Simulation summary

With r2SCAN ΔSCF on r2SCAN+rVV10 geometries, we obtain for a surface Ge atom (bonded to 3 Ge, and to Cl of the adsorbate; 0.7 Å below the adsorbate-free surface's top heavy atom) beside intact adsorbed MoO2Cl2 on bare Ge(100), with buckled dimers (p(2×2)) (coverage 0.78 per nm²) (remark: its lab check passed, but had no case like this; a 3p hole stands in for the 3d one) a Ge 3d5/2 core-level binding energy (CLBE, from the surface's pre-adsorption vacuum level, aligned to one measured peak) of 34.18 eV, a ΔEB(Ge 3d5/2) relative to the substrate line of 0.38 eV, an initial-state term of ΔEB(Ge 3d5/2) relative to the substrate line of 0.34 eV and a final-state term of ΔEB(Ge 3d5/2) relative to the substrate peak of 0.04 eV.
Calculations on a surface Ge atom (bonded to 3 Si, and to Si of the adsorbate; 0.4 Å below the adsorbate-free surface's top heavy atom) beside reacted SiMe2(NMe2)2 (split into C4H12NSi (on Ge and Si) and C2H6N (on Si)) on Si0.5Ge0.5(100)-p(2×2) (clean, asymmetric-dimer model) (areal coverage of 0.82 per square nanometer) with HSE06 ΔSCF on r2SCAN+rVV10 geometries (remark: its lab check passed, but had no case like this; one random arrangement of the alloy; a 3p hole stands in for the 3d one; other products may be lower) yield a Ge 3d5/2 core-level binding energy (CLBE, from the surface's pre-adsorption vacuum level, aligned to one measured peak) of 34.10 eV and a ΔEB(Ge 3d5/2) relative to the substrate line of 0.16 eV.